Calculated properties

crystal  space group  case  method  remark  result
amorphous In-Ga-Zn oxide (In:Ga:Zn = 1:1:2)  -  Zn atom (bonded to 4 O; 3.69 Å from the defect) at an O vacancy holding one H (charge -1; as H on metal; the missing O was bonded to 2 In and 2 Zn; nearest metals Zn at 1.6 Å, In at 1.9 Å, Zn at 2.3 Å, In at 2.8 Å and Zn at 3.5 Å)  r²SCAN  such values missed their lab check; a learned potential made the glass; metals trap two of the electrons, and in HSE06 such forms are almost never as stable as charge +1  ⁶⁷Zn quadrupole coupling constant (C_Q) 15.2 MHz; electric field gradient asymmetry parameter 0.26
surface decomposition of Ir(CO)* to Ir* + CO* over Ir(211)  -  -  rev-vdW-DF2  -  Ir-C bond length in the transition state (breaking bond) 2.41 Å; magnitude of the TS imaginary frequency with the slab atoms held fixed 192 cm⁻¹; net Bader charge of the adsorbate at the transition state -0.21 e; ZPE correction to the forward barrier -0.03 eV
MoOI3 surface species on a Mo3Si(110) slab with silicon termination  -  -  detailed balance with unit sticking on r²SCAN+rVV10//rev-vdW-DF2  the same calculation in rev-vdW-DF2 missed its lab check on binding energies  log10 of the desorption rate constant in s⁻¹ at 200 °C -25.3; log10 of the desorption rate constant in s⁻¹ at 300 °C -17.5; log10 of the desorption rate constant in s⁻¹ at 400 °C -12.0
Si22C22O33H66 model of organosilicate glass (SiCOH) with a methyl-to-silicon ratio of 1  -  reaction Si-O + HF → Si-F + H-O of one molecule with one Si-O bond, minimum encountered when sampling such bonds  rev-vdW-DF2 on r²SCAN+rVV10 geometries  the same calculation in r2SCAN+rVV10 missed its lab check on reaction energies; the glass is a bond-switching model  energy of reaction from the separated gas molecule and glass, negative when energetically favored -0.78 eV
BH2F adsorbed on Mo(111)  -  -  RPBE//rev-vdW-DF2  the same calculation in rev-vdW-DF2 missed its lab check on binding energies  adsorption free energy in the harmonic approximation at 200 °C and 10 Pa -0.09 eV; adsorption free energy in the harmonic approximation at 300 °C and 10 Pa 0.17 eV; adsorption free energy in the harmonic approximation at 400 °C and 10 Pa 0.42 eV
Al3Zr (zirconium trialuminide)  I4/mmm, tetragonal  Al(Zr) center, ZrAl3 prototype, tI16  r²SCAN  -  Ω_rel (supercell size: 128 sites) -1.6 Å^3; Q_Bader(Al), antisite 0.06 e
gas-phase dissociative ionization e⁻ + Hf(CH2tBu)Cl3 → Hf(CH2tBu)Cl2⁺ (rearranged) + Cl + 2 e⁻  -  -  PBE0-D3(BJ)//ωB97X-D3(BJ)  not checked against measurements  thermodynamic threshold energy at 0 K 11.44 eV
the reaction TiF* → Ti* + F* on Si-terminated C54-TiSi2(111) precovered with 8.8 Si per nm²  -  1.36 nm² cell  harmonic transition-state theory on rev-vdW-DF2  this method missed its lab check on clean surfaces' barriers; the surface itself rearranges; no saddle was found on the path  log10(kf/s⁻¹) at 200 °C 3.1; log10(kf/s⁻¹) at 300 °C 4.8; log10(kf/s⁻¹) at 400 °C 6.1; log10 kb (s⁻¹ per site, unit coverages) at 300 °C 11.5